We ran PBEsol on Pd substituting for Co in L12 TiCo3 [Pm-3m] (1 in 24) (remark: doubtful) and found that its density of states within about 0.4 eV of the Fermi energy is 1.172 states/eV per atom, its spin polarisation in the vicinity of the Fermi level is -47.33 %, its net spin magnetisation per cell is 19.56 Bohr magnetons and its maximum atom-resolved spin moment is 1.063 Bohr magnetons.

We ran PBEsol on a neutral missing gallium atom (next to 2 N) in orthorhombic Ga4NAs3 [Amm2] (periodic cell with 32 atoms) and found that its density of states within about 0.4 eV of the Fermi energy is 0.275 states/eV per atom.